Computed values

[r2SCAN on r2SCAN+rVV10 geometries] bare Cu(110), adsorbed product of the step MoO2Cl2 → MoO2Cl* + Cl*, coverage 0.93 per nm² (remark: not fully relaxed in its magnetic state; the product may have lower forms): work function with the adsorbate = 4.97 eV
[r2SCAN on r2SCAN+rVV10 geometries] bare Mo(110), reacted NbCl5 (split into Cl2Nb (on Mo) and 3 × Cl (on Mo)), coverage 0.89 per nm² (remark: other products may be lower): work function with the adsorbate = 4.25 eV